Simulation summary

## wurtzite AlN with Zn on 6.25% of the cation sites and compensating vacancies on 2.08% of the N sites, stress-free, one quasi-random Al45Zn3N47 cell, uniform polarization reversal through the layered hexagonal structure
LDA results
spontaneous polarization (half the charge switched along c): 129.8 μC/cm²

## Ruddlesden-Popper phase Ba₃Hf₂O₇, I4/mmm, fully optimized at zero pressure, axes referred to the Ruddlesden-Popper aristotype, a ≤ b
r²SCAN+rVV10 results
remark: not checked against measurements
mean bond angle at the anions that join octahedra: 179.0 degrees

## gaseous TaO⁻, triplet, anion of: tantalum monoxide
ωB97X-D3(BJ) results
Ta-O distance: 1.732 Å

## bare Ru(0001) surface, ordered monolayer of the sulfonic acid C18H38O3S (R-SO3H → RSO3* + ½ H2, R = octadecyl), coverage 3.17 molecules nm⁻², 1 per surface cell
rev-vdW-DF2 results
remark: this kind of calculation missed its lab check; such tilts were far too large
tilt of the tails from the surface normal: 58 degrees

## rutile TiO₂ supercell (16 formula units) containing 1 oxygen vacancy and 2 Al substituting for Ti, film orientation: (101), in-plane lattice: clamped to SnO₂, space group: P1, configuration: lowest in energy found, axes: ideal rutile cell
r²SCAN+rVV10 results
remark: this method missed its lab check; the rutile cell can't hold a distortion that may lower it; for one orientation of the dopants; r2SCAN+rVV10 missed a lab check of how strain shifts anatase's soft mode; undoped rutile TiO2 comes out much too soft
soft-mode frequency along a: 44 cm-1
soft-mode frequency along b: 44 cm-1
soft-mode frequency along c: 44 cm-1
soft-mode share of the ionic permittivity along a: 0.75
soft-mode share of the ionic permittivity along b: 0.75
soft-mode share of the ionic permittivity along c: 0.27

## cubic BAs (F-43m), interstitial C, charge +1, 1 unpaired electron, no free-carrier scattering, 1e20 defects/cm³
PBEsol (partly with r²SCAN force constants) + T-matrix and Boltzmann transport results
remark: the same calculation in r2SCAN missed its lab check on dopants that give free carriers; leaves out scattering by the defect's spin or reorientation; from a small supercell, whose images affect the defect strongly
mean phonon-defect scattering rate from the force-constant change alone (1.5 THz): 1.0 ns⁻¹
mean phonon-defect scattering rate from the force-constant change alone (2 THz): 4.3 ns⁻¹
mean phonon-defect scattering rate from the force-constant change alone (3 THz): 57 ns⁻¹
mean phonon-defect scattering rate from the force-constant change alone (4 THz): 92 ns⁻¹
mean phonon-defect scattering rate from the force-constant change alone (6 THz): 39 ns⁻¹
mean phonon-defect scattering rate from the force-constant change alone (8 THz): 31 ns⁻¹

## amorphous InGaZnO4, one H2O molecule, at one cell's lowest site, centred 2.07 Å from the nearest atom of the undisturbed glass, closest contact H to O 1.62 Å, at rest
r²SCAN+rVV10 results
remark: a learned potential made the glass; for the intact gas, which may also react with the glass
harmonic wavenumber of the guest with the glass held still (7th highest mode): 400 cm-1
harmonic wavenumber of the guest with the glass held still (8th highest mode): 290 cm-1
harmonic wavenumber of the guest with the glass held still (9th highest mode): 250 cm-1

## clean Mo(110) surface, reaction Hf(NMe2)4 → Hf(NMe2)3* + NMe2* (Hf(NMe2)4 = tetrakis(dimethylamido)hafnium) at a full inhibitor layer of ethanol (bound by EtOH → C2H5O* + ½ H2; 5.9 per nm²), in-plane cell area 1.54 nm², pressure of the gas 10 Pa
transition-state theory on r²SCAN+rVV10 results
remark: not checked against measurements; with estimated vibrations
log10 of the prefactor of the reaction from the adsorbed state in s⁻¹ (250 °C): 9.0
log10 of the rate constant of the reaction from the adsorbed state in s⁻¹ (250 °C): -18.7

## amorphous Hf₀.₅Zr₀.₅O₂/amorphous SiO₂ heterostructure, mean line of the regular Hf atoms inside the amorphous Hf0.5Zr0.5O2 in a stack
HSE06 ΔSCF results
remark: one small model of the interface
difference of the Hf 4f binding energy from that of gaseous HfF4 (the solid's counted from the valence band maximum of amorphous Hf0.5Zr0.5O2, and the gas's from the vacuum level): -11.49 eV

## a-Si₃N₄, reaction Si-N + NH3 → Si-NH2 + H-N of one molecule with one Si-N bond, for cleavage of one 1.65 Å bond chosen for its low transition- and final-state energies, with attack on Si bound to 4 N and the leaving N bridging 3 Si at 118° and 132° to the cleaved bond
PBE0-D3(BJ) on r²SCAN+rVV10 geometries results
remark: barely checked against measurements; a learned potential made the glass; probably about 0.2 eV too low, to judge by coupled cluster on molecules; the attacked bond doesn't fully break
transition-state energy (relative to the free gas and the empty glass): 0.41 eV
activation barrier (from the molecule's lowest state beside the bond): 1.32 eV

## gaseous Zn(NCO)⁻, singlet, anion of: (isocyanato)zinc
ωB97X-D3(BJ) results
zero-point energy: 0.322 eV

## Si–Br bond-breaking reaction of SiH₂(SiH₃)–Br, a cluster model for Si following halogen-based etching, with HF₂⁻(aq), 3 extra explicit H2O, [etchant] = 1 M, associative pathway
r²SCAN-D4/SMD//B3LYP-D4 results
remark: this method missed its lab check; rough, as its top isn't a saddle
Gibbs energy barrier at 25 °C (largest rise from the reactants or any minimum reached first): 30.5 kJ/mol
log10 of the Eyring rate per bond in s⁻¹ (25 °C, 1 mol/L of etchant): 7.5

## Ta(110) with 0.8 F per nm² on its terrace, etch step *TaOF2 + *F → TaOF3(g) (the Ta is an adatom, and takes F from the terrace), 1.23 nm² cell
r²SCAN+rVV10 results
remark: its electronic state is in doubt
Ta-F distance at the transition state (a bond that the reaction forms): 2.15 Å
Ta-F distance at the transition state (a bond that the reaction breaks, shortest of 3): 2.70 Å
Ta-F distance at the transition state (a bond that the reaction breaks, longest of 3): 4.36 Å
lower bound on the transition state's imaginary frequency: 62 cm-1

## clean Co(0001) surface, Cl atom (in Cl4Mo; bonded to Mo, and to 2 Co of the surface) of reacted MoCl5 (split into Cl4Mo (on Co) and Cl (on Co)), areal coverage of 1.19 per square nanometer
r²SCAN on r²SCAN+rVV10 geometries results
remark: other products may be lower
Bader charge of Cl (ground state): -0.56 e
Bader charge of Cl (with the core hole, counting its charge): -0.04 e
adsorbate's gain of Bader electrons with the core hole (which overstates the charge transfer): 0.69

## amorphous HfO₂ film surface with an areal OH density of 6.7/nm², tetrakis(dimethylamido)hafnium adsorbed on a full inhibitor layer of (diethylamino)trimethylsilane (bound by SiMe3(NEt2) + H* → SiC3H9* + C4H11N; 2.5 per nm²), in-plane cell area 1.19 nm², pressure of the gas 10 Pa
transition-state theory on r²SCAN+rVV10 results
remark: not checked against measurements; one patch of a glass that a learned potential made; with estimated vibrations
log10 of the equilibrium fractional coverage by the intact molecule, ignoring reactions (250 °C): -7.6

## TiAl₃ (I4/mmm, #139), (001) cleavage, D022 structure, cut between atomic planes 2.14 Å apart, with Al outermost on one side and Ti and Al on the other
PBEsol on rescaled r²SCAN geometries results
remark: not checked against measurements; may be of another magnetic state
relaxed work of separation (both faces together, in the 1×1 cell): 3.54 J/m²
rigid work of separation (both faces together, unrelaxed): 4.04 J/m²
peak traction (in rigid separation, estimated at r2SCAN's peak opening): 23.5 GPa